First-principles data

BiAgNb6 in Cmcm, (010) surface plane by r2SCAN (remark: on (010), O next to Ag, H to Ag and Nb) => Ea(H2O(g) dissociative adsorption, r2SCAN) 1.74 eV, r2SCAN E_act for H2O_ads dissociation 2.05 eV, energy of the H2O dissociation transition state with the r2SCAN functional 1.74 eV
Ti3Ag2N2 in R-3m, (0001) surface by r2SCAN (remark: on (0001), next to Ag) => Ea(H2O(g) dissociative adsorption, r2SCAN) 1.17 eV, r2SCAN E_act for H2O_ads dissociation 1.47 eV, energy of the H2O dissociation transition state with the r2SCAN functional 1.17 eV